PbCdSn2S4 [C2/m, #12] by HSE06 hybrid DFT → theoretical band gap 0.97 eV
V2Mo3 [R-3m, #166] by DFT (PBEsol) → electronic DOS in a window of about ±0.2 eV centered on the Fermi energy 0.607 states/eV per atom, modulus of rigidity (Hill average) 96.81 GPa, Young's modulus (Voigt–Reuss–Hill average) 257.1 GPa, elastic constant C11 372.8 GPa, elastic constant C12 176.4 GPa, elastic constant C13 201.1 GPa
LiLuNiSn [F-43m, #216] by DFT-LDA → mean atomic volume 15.6 A^3/atom
TaRh4Al5 [P4/mmm, #123], keeping the TaNi4Al5 lattice by r2SCAN meta-GGA → electron-phonon resistivity at 300 K 9.4 μΩ-cm
W2Mo2S7Se [P3m1, #156], -1.5% (0001) biaxial strain by PET-OMAD-S+D3(BJ) (machine-learned potential) (remark: without LO-TO splitting) → highest Γ-point phonon frequency 477 cm-1
Ba2Co3IrAs4 [C222] by PET-OMat-S (machine-learned potential) → modulus of rigidity (Hill average) 33.96 GPa, Young's modulus (Voigt–Reuss–Hill average) 87.03 GPa, frequency of the highest optical mode at Γ in the computed cell 277.1 cm-1, VRH Poisson's ratio 0.281, polycrystalline P-wave velocity 3.818 km/s, isotropic aggregate VS 2.106 km/s
tetragonal FeSi2, uniaxial strain ∥ [001]: +1% by PBEsol+DMFT → largest long-lived d-shell local moment in the paramagnetic state 0.191 μB, instantaneous d-shell moment (maximum over sites) 1.574 μB, effective mass enhancement 1.337
orthorhombic Bi2SiO5 [Cmc21, #36], uniaxial strain ∥ [100]: -3%, transverse dimensions constant by DFT (PBEsol) → strain-induced change in total energy 5.139 meV atom⁻¹, uniaxial stress (tension positive) -4.041 GPa
Ti3Cu4Sn2 [P-62m, #189] by DFT (PBEsol) → elastic constant C33 189.3 GPa, elastic constant C44 75.96 GPa, VRH Poisson's ratio 0.301, polycrystalline P-wave velocity 5.313 km/s, isotropic aggregate VS 2.832 km/s, Debye temperature (elastic) 377.4 K
rutile NbO2, 2.5 GPa by r2SCAN meta-GGA → electronic DOS in a window of about ±0.2 eV centered on the Fermi energy 0.446 states/eV per atom
Pt4AlGa3Ge4 [P-43m], +1% uniaxial strain along [001] by DFT (PBEsol) → mean atomic volume 17.5 A^3/atom
Cs3RbHFBr2 [Pm, #6] by DFT (PBEsol) → mean high-frequency relative permittivity 2.762, n_avg (long-wavelength limit, mean over directions) 1.662